Computed values

- SbAs3S4Te2 in Cm, on the lattice of SbGa3S4Te2: hybrid DFT (HSE06) electron effective mass m* 0.74 m₀
- InGaAlN3 in Pmm2, Pmm2 order with 60% unlike pairs: DFT-PBEsol volume per atom 12.3 Å³ per atom
- Au2Ge in Fm-3m, cubic, lattice fixed to that of Au2Si: BLYP density of electronic states g(E) within roughly 0.2 eV on either side of the Fermi level 0.406 states/eV per atom, Fermi-surface average of vF 9.554 10⁵ m/s, Hill-averaged shear modulus GH 7.57 GPa, Young's modulus (Voigt–Reuss–Hill average) 22.18 GPa, elastic stiffness constant C11 118.7 GPa, elastic stiffness constant C12 97.35 GPa
- Sb2AsTe2 in C2/m: rev-vdW-DF2 ΔEf -0.04 eV atom⁻¹